When monoclinic ordered W0.25Mo0.75 (space group C2/m, No. 12) is calculated with GGA-PBEsol, the density of states within about 0.4 eV of the Fermi level is 0.619 states/eV per atom.
When rhombohedral HfNbWC2 (space group R3m, No. 160) is calculated with GGA-PBEsol (remark: without LO-TO splitting), the highest zone-center phonon frequency is 635 cm⁻¹.
When hexagonal YPdP (space group P6_3/mmc, No. 194) ((0001)-plane biaxial strain: +1%) is calculated with PET-OMat-S (machine-learned potential), the volume is 19 Å³ per atom.
When ilmenite-type zinc metatitanate ((0001)-plane biaxial strain: +2.4%) is calculated with rigid-ion Morse (force field), the volume is 11 Å³ per atom.
When cubic Pd7Sn (space group Fm-3m, No. 225) is calculated with r²SCAN, the formation energy is -0.3 eV per atom.
When trigonal HgZn5Te6 (space group P3m1, No. 156) is calculated with GGA-PBEsol, the bulk modulus is 48 GPa.
When hexagonal AgAu2Al (space group P6_3/mmc, No. 194) is calculated with HSE, the lowest optical phonon at the zone centre (negative if imaginary) is 48.73 cm⁻¹.
When orthorhombic CaO3 (space group Aea2, No. 41) is calculated with SevenNet-0+D3(BJ) (machine-learned potential), the bulk modulus is 70 GPa.
We ran PET-OMat-S (machine-learned potential) on monoclinic PdPtZn10 (space group C2/m, No. 12) and found that its lowest optical phonon at the zone centre (negative if imaginary) is 37.68 cm⁻¹.
We ran HSE on GaAl4As4Bi (space group I-4m2) and found that its calculated band gap is 1.1 eV.
When monoclinic Rb2AcYTeS3 (space group Pm, No. 6) is calculated with GGA-PBEsol, the mean electronic relative permittivity is 5.247 and the long-wavelength refractive index (mean over directions) is 2.291.
When titanium mononitride is calculated with HSE, the calculated band gap is 0.0 eV. When TiN (Fm-3m) is measured, the band gap is 0 eV (rock-salt (B1), a metal, no gap).